near-interfacial H_i defect in the a-HfO₂/single-layer MoS₂ heterostructure, 0.4 Å from interface 2 on the monolayer MoS₂ side, q = +1: bonded to 1 O, q = -1: bonded to 1 Hf by TASK (remark: one site in one model; shallow levels aren't counted) => stable charge across the gap of monolayer MoS2 1 e